Calculated properties

* (20-1) Nb$_{2}$PdTe$_{6}$ surface (C2/m, no. 12): r2SCAN+rVV10 surface energy 0.2 J/m2
* (021) NaBa$_{2}$O surface (Cmme, no. 67): r²SCAN surface energy 0.3 J/m2
* CsCl-type MnHg (Pm-3m), (221) surface: r²SCAN (remark: perhaps lowered by a distortion) surface energy 0.9 J/m2
* (112) Fe$_{4}$CoSiB$_{2}$ surface (I4/mcm, no. 140): r²SCAN surface energy 2.2 J/m2
* CaLaMgTaO6 (P21), (10-1) surface: r²SCAN surface energy 1.4 J/m2
* Sc2NiSi (P21/m), (100) surface, no spin: r2SCAN+rVV10 surface energy 1.3 J/m2
* 1T-GeTe2 (P-3m1), (0001) surface: r2SCAN+rVV10 surface energy 0.2 J/m2
* (100) In$_{3}$Al$_{5}$O$_{12}$ surface (Ia-3d, no. 230): r²SCAN (remark: may be polar) surface energy 2.0 J/m2
* (411) V$_{5}$Si$_{3}$ surface (I4/mcm, no. 140): r²SCAN surface energy 2.6 J/m2
* (1-21) La$_{4}$Se$_{7}$S surface (P1, no. 1): r²SCAN (remark: may be polar) surface energy 0.6 J/m2
* (130) Ti$_{2}$Ge$_{3}$Si surface (C222$_{1}$, no. 20): r²SCAN surface energy 1.4 J/m2
* (110) chalcopyrite AgAlSe$_{2}$ surface (I-42d, no. 122): r²SCAN surface energy 0.4 J/m2
* Tb2Al (Pnma), (012) surface: r²SCAN surface energy 1.2 J/m2
* BaRhSn4 (Cmcm), (130) surface: r²SCAN surface energy 0.5 J/m2
* (132) Zn$_{2}$BeO$_{3}$ surface (Imm2, no. 44): r²SCAN surface energy 1.2 J/m2
* (0001) PrAgAl$_{2}$ surface (R-3m, no. 166): r²SCAN surface energy 1.2 J/m2